First-principles data

crystal  symmetry  system  method  result
LiCu2SbS4  I-42m  -  r²SCAN+D4  average volume per atom 20 Å³/atom
La2Y2PSbBi2  P2/m  +2.4% biaxial strain in the (100) plane  GGA-PBEsol  theoretical band gap 0.0 eV